Calculated properties

Cs<sub>2</sub>Ag<sub>2</sub>SnTe<sub>4</sub> (cesium silver tin telluride) in Ibam, no. 72 by HSE => theoretical smallest valence-to-conduction band separation at the same k-point 1.62 eV
TaVC (tantalum vanadium carbide) in P3m1, no. 156 by r²SCAN => ρ 10.92 g/cm^3, formation energy with respect to competing phases 53 meV per atom, E<sub>coh</sub> 7.32 eV/atom, N(E<sub>F</sub>) 0.30 per eV per atom
Eu<sub>2</sub>Mn<sub>2</sub>S<sub>3</sub>I<sub>2</sub> in P-3m1, no. 164 by GGA-PBE => ρ 4.49 g/cm^3, E<sub>coh</sub> 3.76 eV/atom, N(E<sub>F</sub>) 0.781 per eV per atom
CoFe<sub>2</sub>CrO<sub>6</sub> (cobalt iron chromium oxide) in R3, no. 146 by r2SCAN+U => magnetic moment per atom 0.3 Bohr magnetons per atom
YbCuGa<sub>3</sub> intermetallic in C2/m, no. 12 by r²SCAN => ρ 8.33 g/cm^3, formation energy with respect to competing phases 7 meV per atom, E<sub>coh</sub> 3.36 eV/atom, N(E<sub>F</sub>) 0.49 per eV per atom
HfTiO4 in I-4m2 by HSE => theoretical smallest valence-to-conduction band separation at the same k-point 4.07 eV
potassium nitrate in Pccn, no. 56 by GGA-PBE => magnetic moment per atom 0.0 Bohr magnetons per atom
YNiAs (yttrium nickel arsenide) in P-62m, no. 189 by r²SCAN => heat of formation -1.0 eV/atom
Rb<sub>2</sub>LiTaO<sub>4</sub> (rubidium lithium tantalum oxide) in I-4, no. 82 by G0W0 with spin-orbit coupling => theoretical VBM–CBM gap 6.8 eV
PbSi2O6 in P-31m by HSEsol => mean atomic volume 9 Å³ per atom
sodium iron arsenide in P4/nmm, no. 129 by GGA-PBEsol => mean atomic volume 17 Å³ per atom
ordered Cs<sub>0.5</sub>Rb<sub>0.5</sub>Te in Pmc2<sub>1</sub>, no. 26 by DD-r2SCANH with spin-orbit coupling => DD-r2SCANH minimum direct gap minus fundamental gap 0.07 eV
Na<sub>3</sub>Ni<sub>11</sub>Co<sub>3</sub>O<sub>28</sub> (sodium nickel cobalt oxide) in P1, no. 1 by r2SCAN+rVV10 => G-modulus 49 GPa, Young's modulus E 125 GPa
P-Ti<sub>3</sub>AlC by r²SCAN => ρ 4.19 g/cm^3, formation energy with respect to competing phases -15 meV per atom, E<sub>coh</sub> 5.72 eV/atom, N(E<sub>F</sub>) 0.53 per eV per atom
AgInSi2As4 in I-4 by DD-r2SCANH with spin-orbit coupling => theoretical VBM–CBM gap 0.9 eV
BaSr<sub>3</sub>Mn<sub>4</sub>O<sub>12</sub> (barium strontium manganese oxide) in P-6m2, no. 187 by r2SCAN+U => heat of formation -2.5 eV/atom